DFT results

[r2SCANh] monoclinic ordered Ca2SiSe3.5S0.5 (Pm) (remark: doubtful: it includes the strain energy of another functional's geometry): energy of mixing ΔE_mix (reference states: Ca2SiS4 and Ca2SiSe4, both in space group Ama2) = -7.294 meV per atom